Calculated properties

With PBE0-D3(BJ), we obtain for the gas-phase reaction TaCl2(OH)3 → TaCl2(OH)2 + OH a r(Ta-O), leaving ligand, reactant geometry of 1.897 Å, a total Wiberg-Mayer bond index to the leaving ligand of 1.00, a compliance-based force constant of the bond that breaks of 334 N/m, a Bader charge of the leaving ligand in the reactant of -0.57 e and a vertical electronic dissociation energy (unrelaxed fragments) of 515 kJ mol⁻¹.